{"formula": "TlGaTeSe", "sg": "Amm2, no. 38", "xc": "DFT (PBE)", "remark": "doubtful: it includes the strain energy of another functional's geometry", "energy relative to the Ima2 ordering [meV atom⁻¹]": -2.434}